Crystal & Symmetry & Functional & Result \\
\hline
MoSi & Cmcm, No. 63 & r2SCAN & NN Mo–Si separation 2.45 Å \\
Na$_3$ScSb$_2$Se$_6$ & C2/m, No. 12 & r²SCAN+rVV10 & NN Sc–Se separation 2.74 Å; NN Sb–Se separation 2.86 Å; NN Na–Se separation 2.96 Å \\
Bi$_2$NiRhO$_6$ & P2$_1$/c, No. 14 & r²SCAN+U & NN Rh–O separation 2.01 Å; NN Ni–O separation 2.06 Å; NN Bi–O separation 2.26 Å \\
C$_{32}$H$_{28}$MnO$_{10}$ & P$\bar{1}$, No. 2 & r²SCAN+rVV10 & NN H–O separation 0.97 Å; NN H–C separation 1.08 Å; NN C–O separation 1.26 Å; nearest-neighbour C–C distance 1.36 Å; NN Mn–O separation 2.14 Å \\